When substitutional C on the N site (next to 1 Nb and 5 Ta) in Ta₂NbN₃ (Cm) (5.56% C doping) is calculated with DFT (PBE) (remark: doubtful), the electronic DOS in a window of about ±0.4 eV centered on the Fermi energy is 0.158 states/eV per atom.

When RhPtPb₄ (Cmme) is calculated with PET-OMAD-S (machine-learned potential), the atomic volume is 22.4 Å3/atom.

We ran DFT-LDA on a (001) surface slab of MgCuAl₂ (roughly 14 angstroms thick) and found that its electronic DOS in a window of about ±0.2 eV centered on the Fermi energy is 0.353 states/eV per atom.

When the (1 1 1) face of K2PtCl6-type Rb₂WCl₆ (5.7 Å thick layer) is calculated with r²SCAN+rVV10, the electronic DOS in a window of about ±0.2 eV centered on the Fermi energy is 1.321 states/eV per atom.

When a sheet of BiSbI6 is calculated with PBE0@PBE, the E_vac − E_CBM is 3.52 eV.

When GeC (P-6m2) is calculated with DFT (PBEsol), the a-axis length is 3.210 angstrom and the c-axis length is 5.519 angstrom.

We ran MACE-MPA-0 (machine-learned potential) on In2GaAlN4 (Pm) and found that its formation energy per atom is -0.40 eV/atom.

We ran BLYP on CuAlTi₂O₆ (R3) and found that its formation energy per atom is -2.74 eV/atom.